Calculated properties

Cd2OTe (space group I-42d), interstitial H / r²SCAN, against HSE06's band edges / E_f(H_i⁺, E_F = E_VBM) -0.23 eV
SnIn2MgAs4 (space group I-42m), interstitial H / r²SCAN+rVV10, against HSE06's band edges / E_f(H_i⁺, E_F = E_VBM) 0.93 eV
OsS2 (space group Pnnm), interstitial H / r²SCAN, against HSE06's band edges / E_f(H_i⁺, E_F = E_VBM) 1.05 eV
Rb3InSb2 (space group Ibam), interstitial H / r²SCAN+rVV10, against HSE06's band edges / E_f(H_i⁺, E_F = E_VBM) 0.58 eV
GaAlSbAs (space group R3m), interstitial H / r²SCAN, against HSE06's band edges / E_f(H_i⁺, E_F = E_VBM) 1.39 eV
SnBaNa (space group Imm2), interstitial H / r²SCAN, against HSE06's band edges / E_f(H_i⁺, E_F = E_VBM) 0.77 eV
HgAg2GeTe2S2 (space group C2), interstitial H / r²SCAN+rVV10, against HSE06's band edges / E_f(H_i⁺, E_F = E_VBM) 0.61 eV
Ag2HgGeTe3S (space group Cm), interstitial H / r²SCAN+rVV10, against HSE06's band edges / E_f(H_i⁺, E_F = E_VBM) 0.73 eV
PtGe64 (space group R-3m), interstitial H / r²SCAN, against HSE06's band edges / E_f(H_i⁺, E_F = E_VBM) 1.18 eV
In2SbAs (space group P-4m2), interstitial H / r²SCAN+rVV10, against HSE06's band edges / E_f(H_i⁺, E_F = E_VBM) 1.29 eV
PtS (space group P42/m), interstitial H / r²SCAN, against HSE06's band edges / E_f(H_i⁺, E_F = E_VBM) -0.12 eV
SnCdAg2S4 (space group Pm), interstitial H / r²SCAN+rVV10, against HSE06's band edges / E_f(H_i⁺, E_F = E_VBM) 0.10 eV
Hg4MgS5 (space group I-4m2), interstitial H / r²SCAN+rVV10, against HSE06's band edges / E_f(H_i⁺, E_F = E_VBM) 0.08 eV
BiLaOS2 (space group P4/nmm), interstitial H / r²SCAN+rVV10, against HSE06's band edges / E_f(H_i⁺, E_F = E_VBM) -0.63 eV
Cu2HgSnS4 (space group I-42m), interstitial H / r²SCAN, against HSE06's band edges / E_f(H_i⁺, E_F = E_VBM) 0.80 eV
ZnCd5O6 (space group C2/m), interstitial H / r²SCAN, against HSE06's band edges / E_f(H_i⁺, E_F = E_VBM) -0.86 eV
Sn3Sr9O2 (space group P-3m1), interstitial H / r²SCAN, against HSE06's band edges / E_f(H_i⁺, E_F = E_VBM) -0.84 eV
Ag6SiO4(SO4) (space group I41/amd), interstitial H / r²SCAN, against HSE06's band edges / E_f(H_i⁺, E_F = E_VBM) 0.04 eV
SnHgAg2S4 (space group Pmn21), interstitial H / r²SCAN+rVV10, against HSE06's band edges / E_f(H_i⁺, E_F = E_VBM) 0.29 eV
imiterite (HgAg2S2), interstitial H / r²SCAN, against HSE06's band edges / E_f(H_i⁺, E_F = E_VBM) -0.08 eV
Cd2Hg2MgSe5 (space group I-4m2), interstitial H / r²SCAN+rVV10, against HSE06's band edges / E_f(H_i⁺, E_F = E_VBM) 0.47 eV
SnIn2S (space group I-42d), interstitial H / r²SCAN+rVV10, against HSE06's band edges / E_f(H_i⁺, E_F = E_VBM) 0.92 eV
MgAg2GeO4 (space group I-4), interstitial H / r²SCAN, against HSE06's band edges / E_f(H_i⁺, E_F = E_VBM) -1.01 eV
Sn3S4 (space group C2/m), interstitial H / r²SCAN+rVV10, against HSE06's band edges / E_f(H_i⁺, E_F = E_VBM) 0.10 eV
RhSbTe (space group P213), interstitial H / r²SCAN+rVV10, against HSE06's band edges / E_f(H_i⁺, E_F = E_VBM) 0.76 eV
SrSbSe2F (space group P4/nmm), interstitial H / r²SCAN+rVV10, against HSE06's band edges / E_f(H_i⁺, E_F = E_VBM) 0.01 eV
Cs2Te5 (space group C2/m), interstitial H / r²SCAN, against HSE06's band edges / E_f(H_i⁺, E_F = E_VBM) 1.00 eV